Calculated properties

formula; space group; system; theory; photovoltaic efficiency limit for an absorber thickness of 500 nm [%]; ε∞ (IPA)
Ga1 H4 In1 Rb2; Pmma; gap: HSE06, wavelength: 589, thickness: 500; r2SCAN with independent particles and HSE06's gap; 23.5; 5.42